Computed values

Crystal  Space group  System  Method  Result
hexagonal Ge2 Mg4 Pt1 Zn1  P6̄m2, no. 187  -  r²SCAN+SOC  mean density of states in a window of roughly ±0.2 eV centred on EF 0.377 states/eV per atom
rhombohedral Co3 Ga1 Sc2  R3̄m, no. 166  +1% axial strain along [11̄00] at fixed cross-section  PBEsol  mean density of states in a window of roughly ±0.2 eV centred on EF 1.217 states/eV per atom; total energy per atom referenced to zero strain 1.092 meV per atom; σ_uniaxial (tensile > 0) 2.522 GPa
trigonal Ca1 O6 Pt1 Rh1  P312, no. 149  -  SCAN+rVV10  mean density of states in a window of roughly ±0.2 eV centred on EF 0.217 states/eV per atom; spin polarization around the Fermi energy -88.31 %; largest atomic spin magnetic moment 0.997 μ_B
orthorhombic Au1 In1 Ni1  Imma, no. 74  +3% uniaxial strain parallel to [010]  BLYP  mean density of states in a window of roughly ±0.2 eV centred on EF 0.362 states/eV per atom; total energy per atom referenced to zero strain 3.016 meV per atom; σ_uniaxial (tensile > 0) 1.634 GPa